DFT results

According to r2SCAN+rVV10, monoclinic dilithium sulfate has a density ρ of 2.29 g/cm^3, an energy relative to competing phases of -135 meV per atom and a cohesive energy Ec of 4.60 eV atom⁻¹. In the lab, it shows a density of 2.22 g/cm³ (monoclinic).
At the PBE level, LaCeSi₄ in P6/mmm shows a density ρ of 5.24 g/cm^3, an energy relative to competing phases of 21 meV per atom, a cohesive energy Ec of 5.11 eV atom⁻¹ and a total density of states (TDOS) at EF of 0.95 per eV per atom.
At the r2SCAN level, Ta₃MoC₄ in R-3m shows a density ρ of 12.80 g/cm^3, an energy relative to competing phases of 132 meV per atom, a cohesive energy Ec of 7.92 eV atom⁻¹ and a total density of states (TDOS) at EF of 0.50 per eV per atom.
At the r2SCAN+rVV10 level, Li2Bi in Cmcm shows a density ρ of 5.79 g/cm^3, an energy relative to competing phases of 38 meV per atom and a total density of states (TDOS) at EF of 0.22 per eV per atom.
At the PBE level, K₂CoTlH₆ in Fm-3m shows a density ρ of 4.26 g/cm^3, an energy relative to competing phases of -27 meV per atom and a cohesive energy Ec of 2.35 eV atom⁻¹.
At the r2SCAN level, Pb₂GeF₈ in C2/m shows a density ρ of 6.18 g/cm^3, an energy relative to competing phases of 9 meV per atom and a cohesive energy Ec of 4.12 eV atom⁻¹.
According to r2SCAN, Zr3CN2 in I4/mmm has a density ρ of 7.00 g/cm^3, a cohesive energy Ec of 7.38 eV atom⁻¹ and a total density of states (TDOS) at EF of 0.26 per eV per atom.
According to r2SCAN, KLiBe₂F₆ in I4 has a density ρ of 2.07 g/cm^3, an energy relative to competing phases of 20 meV per atom and a cohesive energy Ec of 4.90 eV atom⁻¹.
At the r2SCAN level, OsAsP in P2/m shows a density ρ of 10.29 g/cm^3, an energy relative to competing phases of 43 meV per atom and a cohesive energy Ec of 5.19 eV atom⁻¹.
According to r2SCAN+rVV10, CaMgNiH4 in P213 has a density ρ of 2.85 g/cm^3, an energy relative to competing phases of -22 meV per atom and a cohesive energy Ec of 3.09 eV atom⁻¹.
According to r2SCAN+rVV10, Cd2AlCl5 in P1 has a density ρ of 3.37 g/cm^3 and a cohesive energy Ec of 3.03 eV atom⁻¹.
According to r2SCAN, YCuSn in P6₃mc has a density ρ of 6.98 g/cm^3, a cohesive energy Ec of 4.43 eV atom⁻¹ and a total density of states (TDOS) at EF of 0.12 per eV per atom.